DFT results

compound	case	functional	remark	result
beta-Si₃N₄	Mg incorporated on the Si sublattice next to an O interstitial, charge -1, spin 1/2, about Cs symmetry, nucleus: N with 2 Si at 1.64 to 1.66 Å and 1 Mg at 1.92 Å, 2.75 Å from the atom with the most spin, mean of 2 alike	r2SCAN on HSE06 geometries	-	¹⁴N NQCC 1.47 MHz; net unpaired spin inside the atomic Voronoi polyhedron 0.031 electrons
amorphous In-Ga-Zn oxide (In:Ga:Zn = 2:1:3)	O atom (bonded to 1 In, 1 Ga and 1 Zn; 2.95 Å from the defect) at an O vacancy holding one H (charge -1; as H on metal; the missing O was bonded to 2 In, 1 Ga and 1 Zn; nearest metals In at 2.0 Å, In at 2.2 Å, Zn at 2.5 Å, Ga at 3.0 Å and Zn at 3.1 Å)	HSE06 on r2SCAN geometries	such values missed their lab check; a learned potential made the glass; metals trap two of the electrons, and in HSE06 such forms are almost never as stable as charge +1	¹⁷O QCC (C_Q) 5.67 MHz
amorphous In-Ga-Zn oxide (In:Ga:Zn = 3:2:1)	Zn atom (bonded to 4 O and 1 H; to 5 O without the defect; 2.11 Å from the defect) at an O vacancy holding one H (charge -1; as H on metal; the missing O was bonded to 2 In, 1 Ga and 1 Zn; nearest metals Ga at 1.9 Å, Zn at 2.1 Å, In at 2.2 Å, In at 2.4 Å and In at 3.6 Å)	HSE06 on r2SCAN geometries	such values missed their lab check; a learned potential made the glass; it may ionize in a larger cell; metals trap two of the electrons, and in HSE06 such forms are almost never as stable as charge +1	⁶⁷Zn quadrupole coupling constant (C_Q) 19.0 MHz
clean (001)-oriented monoclinic HfO₂ surface	C atom (in C4F4; bonded to 2 C, and to Hf of the surface) of reacted hexafluorobutadiene (split into C4F4 (on Hf and O) and 2 × F (on Hf)), at a coverage of 0.95/nm²	HSE06 ΔSCF on r2SCAN+rVV10 geometries	not checked against measurements; the surface is metastable, as it has a lower form; other products may be lower; less sure, as electrons probably drifted into a level that the hole pulls down	ΔBE(C 1s) vs. gas-phase C₄F₆ C bonded to 2 C and F -4.05 eV